First-principles data

Q: What does r²SCAN+rVV10 give for CsYZnS3 [Cmcm]?
A: The calculated bandgap is 3.01 eV.

Q: What does optB86b-vdW give for ZnBeSi2N4 [I-4]?
A: The net magnetization is 0.00 μB per atom.

Task: estimate the r²SCAN+rVV10, Reuss's bound at 300 K result for Sc2BiTe [Pbcm].
Answer: r2SCAN-calculated K_Reuss at room temperature 63.2 GPa

Q: What does r²SCAN give for the Nb5Si3(101) surface [I4/mcm]?
A: The surface energy is 2.67 J/m2.